{"compound": "amorphous gallium zinc oxide with an atomic Ga:Zn ratio of 5:1", "system": "Ga atom (bonded to 5 O; 2.90 Å from the defect) at interstitial H (charge -1; as a hydroxyl; nearest metals Ga at 2.4 Å, Ga at 2.5 Å, Zn at 2.8 Å, Ga at 2.9 Å and Ga at 3.0 Å)", "method": "HSE06 on r2SCAN geometries", "remark": "such values missed their lab check; a learned potential made the glass; metals trap two of the electrons; includes a lasting rearrangement of the glass", "⁷¹Ga QCC (C_Q) [MHz]": 23.6}
{"compound": "amorphous Ga2O3", "system": "Ga atom (bonded to 5 O; 3.93 Å from the defect) at interstitial H (charge -1; as H on metal; nearest metals Ga at 1.7 Å, Ga at 1.9 Å, Ga at 2.8 Å, Ga at 3.2 Å and Ga at 3.3 Å)", "method": "r2SCAN", "remark": "such values missed their lab check; a learned potential made the glass; usually not the lowest form at this charge", "⁷¹Ga QCC (C_Q) [MHz]": 7.9, "ηQ": 0.35}
{"compound": "amorphous gallium zinc oxide with an atomic Ga:Zn ratio of 1:1", "system": "Ga atom (bonded to 5 O; 2.59 Å from the defect) at interstitial H (charge -1; as a hydroxyl; nearest metals Ga at 2.5 Å, Ga at 2.6 Å, Zn at 2.6 Å, Zn at 2.9 Å and Zn at 3.4 Å)", "method": "LAK on r2SCAN geometries", "remark": "such values missed their lab check; a learned potential made the glass; metals trap two of the electrons; includes a lasting rearrangement of the glass", "⁷¹Ga QCC (C_Q) [MHz]": -5.2}
{"compound": "amorphous In-Ga oxide (In:Ga = 1:5)", "system": "Ga atom (bonded to 4 O; 2.82 Å from the defect) at interstitial H (charge -1; as a hydroxyl; nearest metals Ga at 2.5 Å, Ga at 2.6 Å, Ga at 2.8 Å, Ga at 3.0 Å and Ga at 3.2 Å)", "method": "LAK on r2SCAN geometries", "remark": "such values missed their lab check; a learned potential made the glass; metals trap two of the electrons, and in HSE06 such forms are almost never as stable as charge +1; includes a lasting rearrangement of the glass", "⁷¹Ga QCC (C_Q) [MHz]": 12.0}